Simulation summary

| compound | space group | system | functional | remark | result |
|---|---|---|---|---|---|
| splitting of Co(CH2CCH2)(CO)* into co-products Co(CH2CCH2)* and CO* on the (0001) face of cobalt | - | - | rev-vdW-DF2 | - | r(Co···C) of the scissile bond in the transition structure 2.96 Å; ν‡ (magnitude of the imaginary frequency, fixed slab) 73 1/cm; total net Bader charge of the adsorbed species in the TS geometry -0.86 e; ZPE correction to Ea,fwd -0.02 eV |
| bulk CuCl2 | C2/m | etch reaction CuCl2(s) + Hhfac(g) → CuCl(hfac)(g) + HCl(g) | RPBE//r²SCAN+rVV10 | only r2SCAN+rVV10 has a lab check's verdict | overall reaction energy per removed atom 0.49 eV |
| a-SiO2 (4.1 OH/nm²) | - | C atom (in a molecule with no bond to the surface; bonded to 3 H and C) of intact adsorbed EtI, coverage 0.69 per nm² | PBEsol ΔSCF on r²SCAN+rVV10 geometries | not checked against measurements; one small patch, and a learned potential made the glass; the surface is metastable, as it has a lower form | core-level C 1s binding-energy shift (relative to C bonded to 3 H and C in gaseous EtI) -0.93 eV |
| isolated neutral Ba–Tl diatomic system | - | lowest electronic state found | scalar-relativistic r²SCAN | - | highest occupied orbital eigenvalue εH at 1.5 Å -2.80 eV; highest occupied orbital eigenvalue εH at 1.6 Å -2.73 eV; highest occupied orbital eigenvalue εH at 1.8 Å -2.57 eV; highest occupied orbital eigenvalue εH at 2 Å -2.42 eV; highest occupied orbital eigenvalue εH at 2.2 Å -2.92 eV; highest occupied orbital eigenvalue εH at 2.4 Å -2.96 eV |
| the reaction MoHCp(CO)3* + O* → MoH(cyclo[CCHCHCHCH])(CO)3* + OH* on Mo(110) | - | - | r²SCAN+rVV10//rev-vdW-DF2 | the same calculation in rev-vdW-DF2 missed its lab check; a much lower path may exist | ETS − EIS, with the reactants adsorbed separately as the initial state 3.17 eV |
| anatase TiO2 with 4 Al for Ti and 2 O vacancies in 16 formula units | - | lowest arrangement found, stress-free | DFT (LDA) | the same calculation in r2SCAN+rVV10 missed its lab check; a lower form of the anatase cell exists; these methods wrongly put other TiO2 phases below rutile | energy relative to rutile 13.7 meV per formula unit |
| Si-doped monoclinic ZrO2 (P21/c) with 6.25% of cation sites substituted | - | clamped to the polar phase's (001) plane at 0% biaxial strain, in its own lowest orientation, one quasi-random Zr30Si2O64 cell | DFT (LDA) | not checked against measurements | shortest axis of the pseudocubic unit cell 5.004 Å; intermediate pseudocubic lattice constant 5.237 Å; max(apc, bpc, cpc) 5.318 Å |
| (111)-oriented TiN with O on every N site of the next growth layer and H attached to one of every three such O atoms | - | C atom (in C5H14AlO; bonded to H, O and 2 C) of reacted AlMe2(OiPr) (turned into C5H14AlO (with H from the slab, on O)), coverage 1.08 per nm² | r²SCAN ΔSCF on r²SCAN+rVV10 geometries | not checked against measurements; an idealized termination; other products may be lower | initial-state part of the C 1s shift (relative to C bonded to H, O and 2 C in gaseous AlMe2(OiPr), after adding the adsorbate-free surface's work function) 0.60 eV |